DFT results

Crystal	System	Method	Zn–O(H) bond length (avg.) [Å]	⟨r(Zn–OH2)⟩ [Å]	Mean number of H-bonds donated by the solute to the outer waters	Average number of H-bonds accepted from outer-shell waters
[Zn(OH)3(H2O)]− in water	tetrahedral, spin multiplicity 1	B3LYP-D4/C-PCM with 12 explicit outer waters	1.960	2.111	4.3	6